Computed values

When a (001) slab of monoclinic zirconium molybdate (ZrMo2O8) (C2/m) (outermost layer O, subsurface Mo) is calculated with r²SCAN+rVV10, the tensile surface stress averaged over directions is 0.0 N/m.

We ran DD-RSH-CAM on the V_Te defect in orthorhombic MgCdTe2 (Pmc21) (site 2a at 0 0.16 0.63) (remark: further charges may be stable) and found that its transition level above valence band (+2/0) is 1.51 eV, its transition level below conduction band (+2/0) is 1.46 eV, its transition level above valence band (0/-2) is 2.55 eV and its transition level below conduction band (0/-2) is 0.42 eV.

When the V_P defect in cubic InAl3P4 (P-43m) is calculated with r²SCAN with HSE06 band edges, the unpaired electrons (charge +3) is 0.00, the unpaired electrons (charge +1) is 0.00, the unpaired electrons (charge 0) is 1, the unpaired electrons (charge -1) is 0.00 and the unpaired electrons (charge -2) is 1.

When a disordered solid solution of Sc5Ge0.75Si2.25 (P63/mcm) is calculated with r²SCAN, the mixing energy is -0.1 meV/atom, the interaction parameter is -0.002 eV per shared site, the density is 3.60 g/cm³ and the volume above Vegard's law is 0.0 %.

When a (001) slab of triclinic strontium metasilicate (SrSiO3) (P-1) (outermost layer 2 O, subsurface O, from the bulk band edges) is calculated with r²SCAN, the electron affinity is 0.82 eV.

We ran HSE on V_Al–Ga_Al in theta-alumina (remark: Ga_Al–v_Al(-3) may not be converged; v_Al(-3) may not be converged) and found that its binding energy (positive if they attract) (Ga_Al(0) + v_Al(-3) → Ga_Al–v_Al(-3)) is 0.13 eV.

When V_Sn–Ta_Sn in rutile tin dioxide (P42/mnm) is calculated with HSE (remark: the host may rearrange around Ta_Sn–v_Sn(0); Ta_Sn–v_Sn can rearrange into a lower defect), the metastable transition level above valence band (0/-1) is 2.16 eV and the metastable transition level below conduction band (0/-1) is 0.68 eV.

When the S_i defect in cubic Zn4P6N12S (I-43m) is calculated with HSE, the transition level above valence band (-1/-2) is 4.84 eV and the transition level below conduction band (-1/-2) is 0.99 eV.

We ran r²SCAN on a (001) slab of layered perovskite Sr2MoO4 (I4/mmm) (outermost layer O, subsurface Sr) and found that its outer atoms move out from slab middle (O) is -0.01 Å.

We ran HSE on Sb2S3 (R-3m) and found that its calculated layer band gap is 1.22 eV.

We ran HSE on a (010) slab of monoclinic Ba2ZnSi2O7 (C2/c) (outermost layer 2 Ba, subsurface 2 O, from the bulk band edges) and found that its ionization potential is 4.74 eV.

When a (110) slab of monoclinic Mn2Sn3O8 (C2/m) (outermost layer O, subsurface O and Mn, from the bulk band edges) is calculated with HSE, the ionization potential is 6.82 eV.

We ran r²SCAN on a (100) slab of tetragonal Ti2V2GeSi (P4mm) (outermost layer TiVGe, subsurface TiVSi and, on the other side, outermost layer TiVSi, subsurface TiVGe) and found that its mean surface energy is 2.66 J/m² and its mean tensile surface stress averaged over directions is 2.6 N/m.

We ran HSE on Ta_Hf–Al_Hf in orthorhombic hafnium oxide (HfO2) (Pca21) (remark: some electrons of Al_Hf–Ta_Hf(-4) may be the host's own; Al_Hf–Ta_Hf(-4) may not be converged; some electrons of Ta_Hf(-3) may be the host's own) and found that its binding energy (positive if they attract) (Al_Hf(-1) + Ta_Hf(-3) → Al_Hf–Ta_Hf(-4)) is -0.15 eV.

We ran r²SCAN on the neutral V_O defect in monoclinic barium trimolybdate (BaMo3O10) (P21/c) (site 4e at 0.11 0.15 0.66, O-rich) and found that its formation energy is 3.00 eV.

We ran r²SCAN on a (010) slab of triclinic Ag6BiF12 (P-1) (outermost layer half a plane of F, subsurface Ag, half a plane of F and Ag) and found that its tensile surface stress averaged over directions is 0.2 N/m.